DFT results

formula; symmetry; case; functional; remark; result
CsPrTeCl₂(101) surface; Pnma, no. 62; against: GaAs; band alignment (HSE06, as a correction to r2SCAN+rVV10); 4f levels left out; "barrier for electrons from GaAs by HSE06 at the most stable face 1.19 eV; barrier for holes from GaAs by HSE06 at the most stable face -0.02 eV; limiting barrier from GaAs by HSE06 -0.02 eV"
Ge₂SiO₆(100) surface; C2/m, no. 12; against: GaAs; band alignment (HSE06, as a correction to r2SCAN+rVV10); -; "barrier for electrons from GaAs by HSE06 at the most stable face -0.52 eV; barrier for holes from GaAs by HSE06 at the most stable face 4.45 eV; limiting barrier from GaAs by HSE06 -0.52 eV"
GaCl₃(100) surface; P2₁/c, no. 14; against: GaAs; band alignment (HSE06, as a correction to r2SCAN+rVV10); about 0.4 eV more on a face of like energy; "barrier for electrons from GaAs by HSE06 at the most stable face 0.18 eV; limiting barrier from GaAs by HSE06 0.18 eV"